{"compound": "OH-terminated amorphous SiO2 (4.1 OH nm⁻²)", "system": "reaction O-H* + Hf(OtBu)4 → O-Hf(OtBu)3* + tBuOH (Hf(OtBu)4 = tetrakis(tert-butoxo)hafnium) at a full inhibitor layer of (dimethylamino)trimethylsilane (bound by SiMe3(NMe2) + H* → SiC3H9* + C2H7N; 2.8 per nm²), less one molecule per cell,, A = 1.45 nm², P = 10 Pa", "method": "transition-state theory on r2SCAN+rVV10", "remark": "not checked against measurements; one patch of a glass that a learned potential made; the slab has a lower form; with estimated vibrations", "log10 of the rate constant of desorption of the gaseous product in s⁻¹ (250 °C)": 9.8, "log10 of the reaction probability per collision (250 °C)": -7.5}
{"compound": "β-Si3N4(0001) surface with OH and NH densities of 6.0 and 6.0 nm⁻², respectively", "system": "reaction C3H9Si* + H2O → C3H10OSi + H* at a full inhibitor layer of (dimethylamino)trimethylsilane (bound by SiMe3(NMe2) + H* → SiC3H9* + C2H7N; 2.0 per nm²), A = 1.50 nm², P = 10 Pa", "method": "transition-state theory on r2SCAN+rVV10", "remark": "this method missed its lab check on layers' densities and losses; the slab has a lower form", "log10 of the rate constant of desorption of the gaseous product in s⁻¹ (250 °C)": 10.2, "log10 of the reaction probability per collision (250 °C)": -15.0}
{"compound": "amorphous Al2O3 with 7.2 OH per nm², carrying the product of O-H* + MoOCl4 → O-MoOCl3* + HCl", "system": "reaction MoOCl3* + H2 → MoHOCl2* + HCl, A = 1.11 nm², P = 10 Pa", "method": "transition-state theory on r2SCAN+rVV10", "remark": "not checked against measurements; one patch of a glass that a learned potential made; the slab has a lower form", "log10 of the rate constant of desorption of the gaseous product in s⁻¹ (250 °C)": 12.2, "log10 of the reaction probability per collision (250 °C)": -12.2}